DFT results

Measurements on MnFeCoNi (fcc, Fm-3m) find a saturation moment per atom of 0.19 μB (as-cast, not at 0 K). With DFT-PBEsol, we obtain for MnFeCoNi in I-4m2 (remark: doubtful) a magnetic moment of 0.24 μB per atom.
With PET-OMAD-S (machine-learned potential), we obtain for ordered AlP0.4As0.6 in Cm an elastic Debye temperature of 408.3 K.
Calculations on Ag3AuS2 in R32 with DFT-r2SCAN yield a lowest optical phonon at the zone centre (negative if imaginary) of 33.33 cm⁻¹.
Calculations on Ga4BSb5 in I-4m2 with DFT-PBEsol yield a formation energy of 0.07 eV per atom.
Calculations on TaCoRh in C2/m with DFT-HSE06 yield a formation energy of -0.24 eV per atom.
With DFT-PBEsol, we obtain for LaFeIrSi2 in I-4m2 a volume of 16.6 Å³ per atom.
With DFT-PBEsol, we obtain for HfIr2Zn in P4/mmm (remark: without LO-TO splitting) a highest zone-center phonon of 208 cm⁻¹.
Calculations on W5Cu in P4/mmm with MACE-MPA-0 (machine-learned potential) yield a volume of 15.4 Å³ per atom.
With DFT-PBEsol, we obtain for TiMoSi2 in Immm a density of states within about 0.2 eV of the Fermi level of 0.590 states/eV per atom, a mean Fermi velocity of 5.004 10⁵ m/s, a shear modulus (Hill average) of 77.93 GPa, a Young's modulus (Hill average) of 203.9 GPa, a Drude plasma energy (mean over directions) of 5.602 eV and a resistivity times mean free path, ρλ (mean over directions) of 8.856 10⁻¹⁶ Ω m².
With DFT-PBEsol, we obtain for Mg2SnPbS2Se2 in Cm (+1% uniaxial deformation along [001]) (remark: doubtful) a mean electronic relative permittivity of 10.87 and a long-wavelength refractive index (mean over directions) of 3.296.
Calculations on SrCu4P2 in R-3m with PET-OMat-S (machine-learned potential) yield a volume of 15.8 Å³ per atom.
Calculations on Cu4SiGeS6 in Cm with PET-OMat-S (machine-learned potential) yield a volume of 18.4 Å³ per atom.
With DFT-HSE06, we obtain for Sr2AgAuO4 in C2/m an electron effective mass of 1.00 electron masses.
With DFT-PBEsol, we obtain for Cs2SrCaI2Br4 in I4/mmm (using the Cs2SrMnI2Br4 cell parameters) a lowest optical phonon at the zone centre (negative if imaginary) of -42.73 cm⁻¹.
With DFT-r2SCAN, we obtain for Mg3Hf4Zr2 in P-1 (external pressure of 4 GPa) a density of states within about 0.2 eV of the Fermi level of 0.489 states/eV per atom.
With LAK, we obtain for PbN3Cl in P2_1/m an electron effective mass of 0.70 electron masses.